Calculated properties

Compound & Space group & System & Method & Remark & Result \\
\hline
monoclinic hafnium dioxide & - & nitrogen–hydrogen complex (N$_{\mathrm{i}}$–H$_{\mathrm{i}}$) & r²SCAN & H_i–N_i can rearrange into a lower defect; N_i can rearrange into a lower defect & pair binding energy ((H$_{\mathrm{i}}$-N$_{\mathrm{i}}$)$^{4+}$ formed from H$_{\mathrm{i}}^{+}$ + N$_{\mathrm{i}}^{3+}$, energy released on pairing) -0.34 eV; pair binding energy ((H$_{\mathrm{i}}$-N$_{\mathrm{i}}$)$^{3+}$ formed from H$_{\mathrm{i}}^{+}$ + N$_{\mathrm{i}}^{2+}$, energy released on pairing) -0.15 eV; pair binding energy ((H$_{\mathrm{i}}$-N$_{\mathrm{i}}$)$^{2+}$ formed from H$_{\mathrm{i}}^{+}$ + N$_{\mathrm{i}}^{+}$, energy released on pairing) 0.02 eV; pair binding energy ((H$_{\mathrm{i}}$-N$_{\mathrm{i}}$)$^{0}$ formed from H$_{\mathrm{i}}^{+}$ + N$_{\mathrm{i}}^{-}$, energy released on pairing) 1.00 eV \\
low quartz (silicon dioxide) & - & vacancy–carbon complex (VO–CO) & HSE & C_O–v_O(-2) has rearranged away from the named sites & pair binding energy (E$_F$ at the CBM, energy released on pairing) 1.10 eV \\
monoclinic ZrO2 & P21/c & Ca on Zr's site next to La on Zr's site & r²SCAN & the host may rearrange around Ca_Zr–La_Zr(0); the host may rearrange around Ca_Zr(0) & pair binding energy ((Ca$_{\mathrm{Zr}}$-La$_{\mathrm{Zr}}$)$^{0}$ formed from Ca$_{\mathrm{Zr}}^{0}$ + La$_{\mathrm{Zr}}^{0}$, energy released on pairing) 0.74 eV \\
monoclinic hafnium zirconate & Pc & silicon–magnesium complex (SiHf–MgHf), ordered arrangement of the alloy atoms & PBE0 & - & pair binding energy ((Mg$_{\mathrm{Hf}}$-Si$_{\mathrm{Hf}}$)$^{2-}$ formed from Mg$_{\mathrm{Hf}}^{2-}$ + Si$_{\mathrm{Hf}}^{0}$, energy released on pairing) 0.63 eV \\
alpha-aluminium oxide & - & vacancy–nitrogen complex (VAl–NO) & r²SCAN & N_O–v_Al(-4) may not be converged; N_O–v_Al can rearrange into a lower defect; v_Al can rearrange into a lower defect & pair binding energy ((N$_{\mathrm{O}}$-v$_{\mathrm{Al}}$)$^{4-}$ formed from N$_{\mathrm{O}}^{-}$ + v$_{\mathrm{Al}}^{3-}$, energy released on pairing) -1.21 eV \\
wurtzite GaN & P63mc & Cd on Ga's site next to Sn on Ga's site & r²SCAN & - & pair binding energy ((Cd$_{\mathrm{Ga}}$-Sn$_{\mathrm{Ga}}$)$^{+}$ formed from Cd$_{\mathrm{Ga}}^{0}$ + Sn$_{\mathrm{Ga}}^{+}$, energy released on pairing) 0.10 eV; pair binding energy ((Cd$_{\mathrm{Ga}}$-Sn$_{\mathrm{Ga}}$)$^{0}$ formed from Cd$_{\mathrm{Ga}}^{-}$ + Sn$_{\mathrm{Ga}}^{+}$, energy released on pairing) 0.44 eV \\
4H-carborundum & - & vacancy–titanium complex (VSi–TiSi) & HSE & Ti_Si–v_Si(0) can rearrange into a lower defect; Ti_Si–v_Si can rearrange into a lower defect; v_Si can rearrange into a lower defect & pair binding energy (neutral pair from neutral constituents, energy released on pairing) -0.04 eV \\